At the PBEsol level, V2NSb (space group P63/mmc, No. 194) shows a heat of formation of -0.66 eV/atom.
At the PBEsol level, BaSrPdAl (space group R3m, No. 160) shows a resistivity ρ at 300 K of 60.6 μΩ·cm.
At the r²SCAN level, RbKSe (space group P4/nmm, No. 129) shows a m_e* of 0.30 mₑ.
According to MACE-MPA-0 (machine-learned potential), C40 CrSi2 (space group P6222) (+4.5% uniaxial strain along [11-20]) has a lowest q = 0 optical phonon frequency ν_opt (minus sign if imaginary) of 173.2 cm⁻¹.
At the r²SCAN level, ordered Sn0.1Ge0.3Si0.6 (space group R3m, No. 160) shows a calculated bandgap of 0.28 eV.
According to r²SCAN, La4Cu3Ge (space group Pmm2, No. 25) has an average volume per atom of 25.4 A^3/atom.
At the optB88-vdW level, InGa2AlSb4 (space group C2/m, No. 12) shows an average DOS within approximately ±0.2 eV of the Fermi level of 0.526 states/eV per atom.
At the mTASK level, MgLa2GeO6 (space group R-3, No. 148) (pressure: 15 GPa) shows a calculated E_g (direct) of 6.141 eV.